First-principles data

Compound; Space group; Method; Electron effective mass m* [mₑ]
MoIn6O12; R-3, no. 148; PBEsol; 0.26